Calculated properties

Task: estimate the DFT-HSE06 result for orthorhombic Mn₄Pt₂CuAg (C222) (remark: not the ground state).
Answer: density of electronic states g(E) within roughly 0.4 eV on either side of the Fermi level 0.255 states/eV per atom, spin polarization near the Fermi level -8.95 %, G_VRH 43.33 GPa, aggregate Young's modulus Y (VRH) 115.9 GPa, highest Gamma-point phonon wavenumber of the calculated cell 240.9 cm^-1 and highest spin moment of any atom 4.450 μ_B

Task: estimate the AM05 result for cubic YGa₃ (Pm-3m) (remark: doubtful).
Answer: density of electronic states g(E) within roughly 0.4 eV on either side of the Fermi level 0.357 states/eV per atom

Q: What does r²SCAN+SOC give for Y_Sc⁰ in tetragonal YSc₂InN (P4/mmm) (30-atom supercell)?
A: The density of electronic states g(E) within roughly 0.4 eV on either side of the Fermi level is 0.462 states/eV per atom.

Task: estimate the r²SCAN+rVV10 result for a neutral Al-on-Ru antisite in MnRuNiAl (F-43m) (32-atom cell).
Answer: density of electronic states g(E) within roughly 0.4 eV on either side of the Fermi level 0.423 states/eV per atom, spin polarization near the Fermi level 71.38 %, total spin moment per cell 33.06 μ_B and highest spin moment of any atom 3.539 μ_B

Q: What does DFT-HSE06 give for Ni_Si in gupeiite (Fe₃Si) (1 out of 8) (remark: doubtful: the run may have ended in a false, metastable or unconverged electronic or spin state)?
A: The density of electronic states g(E) within roughly 0.4 eV on either side of the Fermi level is 0.457 states/eV per atom, the spin polarization near the Fermi level is -51.73 %, the total spin moment per cell is 64.52 μ_B and the highest spin moment of any atom is 2.914 μ_B.

Task: estimate the DFT-PBEsol result for Y substituting for Sc (site 1 of 3) in Sc5SiS5 (C2/m) (1 in 20).
Answer: density of electronic states g(E) within roughly 0.4 eV on either side of the Fermi level 0.215 states/eV per atom

Q: What does DFT-r2SCAN give for monoclinic CoPtCu₅ (Cm)?
A: The density of electronic states g(E) within roughly 0.4 eV on either side of the Fermi level is 0.416 states/eV per atom, the spin polarization near the Fermi level is -28.00 % and the highest spin moment of any atom is 1.960 μ_B.

Q: What does DFT-HSE06 give for hexagonal Y₈Ni (P-62m)?
A: The density of electronic states g(E) within roughly 0.4 eV on either side of the Fermi level is 1.026 states/eV per atom.

Q: What does DFT-PBEsol give for Fe_Ga in trigonal V₈Ga₂C₃N₃ (P-3m1) (doped with 25% iron)?
A: The density of electronic states g(E) within roughly 0.4 eV on either side of the Fermi level is 0.627 states/eV per atom, the spin polarization near the Fermi level is -1.81 %, the total spin moment per cell is 1.335 μ_B and the highest spin moment of any atom is 1.647 μ_B.

Task: estimate the DFT-r2SCAN result for V_Ni⁰ in tetragonal Pd₃Ni (P4/mmm) (32-atom supercell).
Answer: density of electronic states g(E) within roughly 0.4 eV on either side of the Fermi level 1.011 states/eV per atom, spin polarization near the Fermi level -47.40 %, total spin moment per cell 14.17 μ_B and highest spin moment of any atom 1.130 μ_B

Task: estimate the DFT-r2SCAN result for tetragonal HfNbMn₂ (P4/mmm).
Answer: density of electronic states g(E) within roughly 0.4 eV on either side of the Fermi level 0.724 states/eV per atom, spin polarization near the Fermi level -51.03 % and highest spin moment of any atom 0.595 μ_B

Task: estimate the DFT-HSE06 result for Mn_Co in cubic ZrCo₄Pd (F-43m) (1 out of 16).
Answer: density of electronic states g(E) within roughly 0.4 eV on either side of the Fermi level 0.356 states/eV per atom, spin polarization near the Fermi level 7.09 %, total spin moment per cell 31.86 μ_B and highest spin moment of any atom 3.881 μ_B

Task: estimate the r²SCAN+rVV10 result for V_Zr⁰ in rhombohedral CrZrCN (R3m) (28-atom supercell) (remark: not the ground state).
Answer: density of electronic states g(E) within roughly 0.4 eV on either side of the Fermi level 0.324 states/eV per atom, spin polarization near the Fermi level 70.26 %, total spin moment per cell 16.41 μ_B and highest spin moment of any atom 2.512 μ_B

Q: What does DFT-PBEsol give for monoclinic CaMgAg₂Au₃ (C2)?
A: The density of electronic states g(E) within roughly 0.4 eV on either side of the Fermi level is 0.329 states/eV per atom and the mixing energy relative to CaMgAg₅ and CaMgAu₅ in the I-4m2 structure is -40.46 meV/atom.

Q: What does DFT (LDA) give for rhombohedral LaYAsSb (R3m)?
A: The density of electronic states g(E) within roughly 0.4 eV on either side of the Fermi level is 0.179 states/eV per atom.

Q: What does r²SCAN+D3(BJ) give for orthorhombic Ta₅GaB₂ (Fmmm)?
A: The density of electronic states g(E) within roughly 0.4 eV on either side of the Fermi level is 0.425 states/eV per atom.

Task: estimate the vdW-DF3-opt2 result for V_C⁰ (site 1 of 5) in monoclinic Zr₂Ta₄C₅Si (Pm) (24-atom supercell).
Answer: density of electronic states g(E) within roughly 0.4 eV on either side of the Fermi level 0.387 states/eV per atom

Q: What does DFT-PBEsol give for In_Si in orthorhombic Ta₅B₂Si (Fmmm) (1 out of 4)?
A: The density of electronic states g(E) within roughly 0.4 eV on either side of the Fermi level is 0.377 states/eV per atom.

Task: estimate the MS-B86bl result for a neutral Cu vacancy (site 1 of 4) in Au2Cu4Sn3Bi3 (P3m1) (36-atom cell).
Answer: density of electronic states g(E) within roughly 0.4 eV on either side of the Fermi level 0.417 states/eV per atom

Q: What does DFT-PBEsol give for a neutral O interstitial in Ir4Rh5 (I4/mmm) (27-atom cell)?
A: The density of electronic states g(E) within roughly 0.4 eV on either side of the Fermi level is 1.216 states/eV per atom.

Q: What does DFT-PBEsol give for BaSr4Ca4 (I4/mmm)?
A: The density of electronic states g(E) within roughly 0.4 eV on either side of the Fermi level is 1.381 states/eV per atom.

Q: What does DFT-PBEsol give for V_Pd⁰ (site 5 of 7) in orthorhombic PtPd₁₄Bi (Amm2) (32-atom supercell)?
A: The density of electronic states g(E) within roughly 0.4 eV on either side of the Fermi level is 1.460 states/eV per atom.

Q: What does rev-vdW-DF2 give for Zr_Ti in monoclinic TiNi₂Te₃ (P2₁/m) (1 out of 4)?
A: The density of electronic states g(E) within roughly 0.4 eV on either side of the Fermi level is 0.804 states/eV per atom.

Task: estimate the DFT-PBEsol result for a neutral H interstitial in Y2Sc4Ge3O2 (I4/mmm) (33-atom cell).
Answer: density of electronic states g(E) within roughly 0.4 eV on either side of the Fermi level 0.438 states/eV per atom

Task: estimate the AM05 result for bcc V.
Answer: density of electronic states g(E) within roughly 0.4 eV on either side of the Fermi level 1.637 states/eV per atom

Task: estimate the MVS result for As_Si in hexagonal Lu₅Si₃ (P6₃/mcm) (doped with 16.7% arsenic).
Answer: density of electronic states g(E) within roughly 0.4 eV on either side of the Fermi level 0.441 states/eV per atom

Q: What does HSEsol give for tetragonal Sc₄CdGa₁₁ (P4/mmm) (middle dopant pair)?
A: The density of electronic states g(E) within roughly 0.4 eV on either side of the Fermi level is 0.290 states/eV per atom.

Task: estimate the DFT-HSE06 result for In_Ge in orthorhombic TiMoSiGe (Pmm2) (1 out of 8).
Answer: density of electronic states g(E) within roughly 0.4 eV on either side of the Fermi level 0.458 states/eV per atom

Q: What does DFT-r2SCAN give for V_Sn⁰ (8-fold site) in orthorhombic Pt₃Sn₂ (Cmcm) (30-atom supercell)?
A: The density of electronic states g(E) within roughly 0.4 eV on either side of the Fermi level is 0.385 states/eV per atom.

Q: What does N12 give for Ga_Al (4-fold site) in rhombohedral PdAl₄Si (R-3m) (1 out of 16) (remark: doubtful)?
A: The density of electronic states g(E) within roughly 0.4 eV on either side of the Fermi level is 0.336 states/eV per atom.

Task: estimate the v2-sregTM result for a neutral P-on-Fe antisite in CaFeIrP2 (I-4m2) (25-atom cell).
Answer: density of electronic states g(E) within roughly 0.4 eV on either side of the Fermi level 0.445 states/eV per atom

Task: estimate the optB88-vdW result for orthorhombic Sr₄Mg₂In₆Al₇Cd (Amm2) (middle dopant pair).
Answer: density of electronic states g(E) within roughly 0.4 eV on either side of the Fermi level 0.275 states/eV per atom